PET-OMat-S (machine-learned potential) run on Mn₃WP₂As₂ (Pm), +3.6% biaxial strain in (001), no Poisson relaxation finished: energy relative to the unstrained cell = 28.57 meV/atom, mean in-plane stress, positive in tension = 8.061 GPa
PBEsol run on ordered Ga₁.₅Al₀.₅O₃ (Cm), under uniaxial strain of +2% in the [001] direction, other dimensions fixed finished: energy relative to the unstrained cell = 3.955 meV/atom, uniaxial stress, positive in tension = 6.546 GPa
PBE+D3 run on trigonal antimony triiodide, (0001) plane strained biaxially by +1% finished: energy relative to the unstrained cell = 0.874 meV/atom, mean in-plane stress, positive in tension = 0.336 GPa
PET-OMat-S (machine-learned potential) run on Ba2FeTaO6 (P4/mmm), +1.5% shear strain between [001] and [110] finished: energy relative to the unstrained cell = 0.960 meV/atom, shear stress = 1.464 GPa
PBEsol run on wurtzite ZnSe (P63mc), +3% biaxial strain in the (0001) plane finished: energy relative to the unstrained cell = 15.10 meV/atom, mean in-plane stress, positive in tension = 3.558 GPa
MACE-MPA-0 (machine-learned potential) run on LiAlH4 (P-43m), +1.5% biaxial strain in the (110) plane finished: energy relative to the unstrained cell = 0.473 meV/atom, mean in-plane stress, positive in tension = 0.458 GPa
PBE run on Hf₂NbTa₂C₅ (Imm2), sheared by +1.5% between the [100] and [001] axes finished: energy relative to the unstrained cell = 2.163 meV/atom, shear stress = 3.911 GPa
PBEsol run on MgCd₂Zn₃O₆ (Cm), under uniaxial strain of -1.5% in the [001] direction finished: energy relative to the unstrained cell = 0.773 meV/atom, uniaxial stress, positive in tension = -1.151 GPa